Simulation summary

A15 Mo3Ir
functional: LAK
remark: not checked against measurements; the lattice has imaginary phonons at 295 K in one or more functionals
product of bulk resistivity and electron mean free path, ρ₀λ, for constant mean free path: 10.1 ×10⁻¹⁶ Ω m²

CaAuCd [Pnma], r2SCAN structure, axes b < a < c
functional: r²SCAN
a-axis ρ₀λ figure of merit in the constant-mean-free-path approximation: 19.2 ×10⁻¹⁶ Ω m²
resistivity–mean free path product for transport along b, constant-λ approximation: 14.2 ×10⁻¹⁶ Ω m²
(ρ₀λ)_c, constant mean free path: 18.1 ×10⁻¹⁶ Ω m²
ρ×λ figure of merit (constant mean free path, from the isotropic average of the conductivity tensor): 16.9 ×10⁻¹⁶ Ω m²

AuAl [P21/m]
functional: r²SCAN
remark: not checked against measurements
resistivity–mean free path product ρλ, xx component along a, constant-λ approximation: 19.3 ×10⁻¹⁶ Ω m²
product of resistivity and mean free path along the b axis, (ρλ)_yy, constant-λ model: 15.1 ×10⁻¹⁶ Ω m²
zz component of the ρλ product, constant mean free path approximation: 9.77 ×10⁻¹⁶ Ω m²
ρλ product (constant mean free path), xz: 0.981 ×10⁻¹⁶ Ω m²
orientation-averaged ρ₀λ figure of merit in the constant-mean-free-path approximation: 13.6 ×10⁻¹⁶ Ω m²

Al2Y [Fd-3m], r2SCAN structure
functional: HSE06
product of bulk resistivity and electron mean free path, ρ₀λ, for constant mean free path: 18.2 ×10⁻¹⁶ Ω m²

Ag3Sb [Pmmn], r2SCAN structure, axes a < c < b
functional: r²SCAN
a-axis ρ₀λ figure of merit in the constant-mean-free-path approximation: 23.8 ×10⁻¹⁶ Ω m²
resistivity–mean free path product for transport along b, constant-λ approximation: 31.0 ×10⁻¹⁶ Ω m²
(ρ₀λ)_c, constant mean free path: 37.5 ×10⁻¹⁶ Ω m²
ρ×λ figure of merit (constant mean free path, from the isotropic average of the conductivity tensor): 29.7 ×10⁻¹⁶ Ω m²

B2 PdCu [Pm-3m], r2SCAN structure
functional: GGA-PBEsol
product of bulk resistivity and electron mean free path, ρ₀λ, for constant mean free path: 8.87 ×10⁻¹⁶ Ω m²

Mg2Ir5SiB2 [P4/mbm], r2SCAN lattice parameters and atomic positions
functional: r²SCAN
a-axis ρ₀λ figure of merit in the constant-mean-free-path approximation: 35.2 ×10⁻¹⁶ Ω m²
(ρ₀λ)_c, constant mean free path: 16.9 ×10⁻¹⁶ Ω m²
ρ×λ figure of merit (constant mean free path, from the isotropic average of the conductivity tensor): 25.9 ×10⁻¹⁶ Ω m²

cubic YSn3
functional: r2SCAN with spin–orbit coupling
remark: not checked against measurements; the phonons aren't converged
product of bulk resistivity and electron mean free path, ρ₀λ, for constant mean free path: 9.58 ×10⁻¹⁶ Ω m²

YAgSn [P63mc], r2SCAN structure
functional: GGA-PBEsol
a-axis ρ₀λ figure of merit in the constant-mean-free-path approximation: 56.2 ×10⁻¹⁶ Ω m²
(ρ₀λ)_c, constant mean free path: 118 ×10⁻¹⁶ Ω m²
ρ×λ figure of merit (constant mean free path, from the isotropic average of the conductivity tensor): 68.1 ×10⁻¹⁶ Ω m²

Y3Zn11 [Immm], structure optimized with r2SCAN, axes chosen so that c > b > a
functional: r²SCAN
a-axis ρ₀λ figure of merit in the constant-mean-free-path approximation: 11.5 ×10⁻¹⁶ Ω m²
resistivity–mean free path product for transport along b, constant-λ approximation: 21.1 ×10⁻¹⁶ Ω m²
(ρ₀λ)_c, constant mean free path: 18.8 ×10⁻¹⁶ Ω m²
ρ×λ figure of merit (constant mean free path, from the isotropic average of the conductivity tensor): 16.0 ×10⁻¹⁶ Ω m²

orthorhombic TiNiSi [Pnma], r2SCAN-relaxed structure, b < a < c
functional: HSE06
a-axis ρ₀λ figure of merit in the constant-mean-free-path approximation: 188 ×10⁻¹⁶ Ω m²
resistivity–mean free path product for transport along b, constant-λ approximation: 93.6 ×10⁻¹⁶ Ω m²
(ρ₀λ)_c, constant mean free path: 203 ×10⁻¹⁶ Ω m²
ρ×λ figure of merit (constant mean free path, from the isotropic average of the conductivity tensor): 143 ×10⁻¹⁶ Ω m²

Sc3PbB [Pm-3m], r2SCAN structure
functional: r2SCAN with spin–orbit coupling
product of bulk resistivity and electron mean free path, ρ₀λ, for constant mean free path: 72.3 ×10⁻¹⁶ Ω m²